DFT results

[HSE06] ClH2O2Yb (P21/m, no. 11), (010) surface, slab thickness = 3.5 Å (remark: doubtful): computed minimum direct energy gap = 0.281 eV